Calculations on Sr,Nb:Hf0.5Zr0.5O2, orthorhombic Pbcn, 6.25% Sr + 12.5% Nb on cation sites (zero stress, one Hf13Zr13Nb4Sr2O64 special quasirandom structure (SQS)) with r²SCAN+rVV10 yield a volume per cation site of 35.94 Å³.